crystal	symmetry	case	functional	result
monoclinic Ti3HfO8	Cm	biaxially strained by +2% in the (100) plane	PBEsol	largest Ti–ligand distance in the first coordination shell 2.262 Å; relative change in the (100) interplanar spacing -2.448 %
HfTi3Si4	Pm	-2% biaxial strain in the (001) plane	PBEsol	largest Ti–ligand distance in the first coordination shell 2.827 Å; relative change in the (001) interplanar spacing 1.866 %
TiTaNb2Co4	Amm2	-0.8% uniaxial strain along [001]	PBEsol	largest Ti–ligand distance in the first coordination shell 2.846 Å; mean transverse strain ε_trans 0.304 %
orthorhombic TiZrSi2	Pmmm	-	r²SCAN	largest Ti–ligand distance in the first coordination shell 2.940 Å